Task: estimate the OFR2 result for NiSe<sub>2</sub> (P-3m1, #164) (remark: doubtful: it includes the strain energy of another functional's geometry).
Answer: energy relative to the pyrite structure -50.44 meV/atom

Q: What does DFT-LDA give for SnTe<sub>2</sub> (P6<sub>3</sub>/mmc, #194) (remark: doubtful: it includes the strain energy of another functional's geometry)?
A: The energy relative to the pyrite structure is 16.79 meV/atom.